Computed values

Ag1 Se2 Y1 (No. 25)
functional: MS0
average electron effective mass: 0.67 m_e

Na1 Rh1 Se2 (No. 164)
functional: DFT (r2SCAN)
average electron effective mass: 0.31 m_e

ordered PbZnSe$_{1.5}$Te$_{0.5}$ (No. 6)
functional: DFT (PBEsol)
average electron effective mass: 0.22 m_e

ordered Hg$_{0.25}$Mg$_{0.75}$S$_{0.25}$Te$_{0.75}$ (No. 156)
functional: DFT (PBEsol)
average electron effective mass: 0.09 m_e

Se1 Sr3 Te2 (No. 164)
functional: DFT (LDA)
average electron effective mass: 0.34 m_e

Ca2 Pt1 Se1 (No. 123)
functional: TASK
average electron effective mass: 0.23 m_e

Ag3 K3 Sb2 (No. 166)
functional: rev-vdW-DF2
average electron effective mass: 0.25 m_e

Cs3RbAu2P2 (Pm)
functional: WC
average electron effective mass: 0.35 m_e

Ag1 Cs4 O2 Rb1 Te1 (No. 123)
functional: r2SCAN+D4
average electron effective mass: 0.53 m_e

Br1 Cl2 Na1 (No. 166)
functional: TASK
average electron effective mass: 2.10 m_e

As3 B4 P1 (No. 215)
functional: DFT (LDA)
average electron effective mass: 0.31 m_e

Br1 Ir1 Te1 (No. 156)
functional: r2SCAN+rVV10
average electron effective mass: 1.04 m_e